DFT results

Formula & Symmetry & Case & Functional & Result \\
\hline
CsAgHgSe2 & Cmme & - & r²SCAN+rVV10 & shear modulus 12 GPa; Young's modulus 32 GPa \\
vanadyl hydroxide & C2/c, no. 15 & - & DFT-r2SCAN & theoretical band gap 1.25 eV \\
ordered TiNiGe$_{0.5}$Si$_{0.5}$ & Pmc2$_1$, no. 26 & - & DFT-PBE & formation energy -0.77 eV per atom \\
Na$_2$RbBO$_3$ & Pmmn, no. 59 & - & DFT-r2SCAN & density 3.04 g/cm³; energy above competing phases 81 meV/atom; cohesive energy 4.58 eV/atom \\
cesium titanium(IV) bromide & Fm$\bar{3}$m, no. 225 & - & HSEsol & net magnetic moment 0.00 μB per atom \\
VNaSe$_2$ & R$\bar{3}$m, no. 166 & element: Na & r²SCAN+rVV10 & mean binding energy of the Na 2.07 eV per atom; mean voltage for removing all the Na 2.07 V; swelling with the Na, against the emptied crystal 30.9 %; energy above rivals with all the Na removed 15 meV per atom; mean binding energy of Na 2.07 eV \\
Ti$_5$O$_8$ & C2/m, no. 12 & - & DFT-r2SCAN & net magnetic moment 0.00 μB per atom \\
CdLi$_2$O$_2$ & Fdd2, no. 43 & - & DFT-HSE06 & theoretical band gap 3.19 eV \\
RuMnCa$_2$O$_6$ & P2$_1$/c, no. 14 & - & r²SCAN+U & density 4.97 g/cm³; states at Fermi level 0.123 per eV per atom \\
KAuSe & Cmcm & - & DFT-r2SCAN & net magnetic moment 0.00 μB per atom \\
Ru$_2$MnV & Fm$\bar{3}$m, no. 225 & - & DFT-r2SCAN & density 9.53 g/cm³; energy above competing phases -7 meV/atom; cohesive energy 5.41 eV/atom; states at Fermi level 0.62 per eV per atom \\
Cu$_3$LiO$_3$ & P4/mmm, no. 123 & - & DFT-PBE & theoretical band gap 0.00 eV \\
Ni$_7$Mg & Fm$\bar{3}$m, no. 225 & - & DFT-r2SCAN & largest atomic moment 0.80 μB; magnetisation 0.54 T; size of the spin polarisation at Fermi level 64 %; lead of parallel spins over the best other order 44 meV per magnetic atom \\
FeMn$_2$Na$_3$O$_6$ & C2/m, no. 12 & - & r²SCAN+U+rVV10 & net magnetic moment 0.00 μB per atom \\
CuFeO$_5$As & C2/c, no. 15 & - & r²SCAN+rVV10 & volume 11.7 Å³ per atom \\
HfAl$_2$S$_4$ & P$\bar{3}$m1, no. 164 & - & r²SCAN+rVV10 & density 3.88 g/cm³; energy above competing phases 53 meV/atom; cohesive energy 5.13 eV/atom \\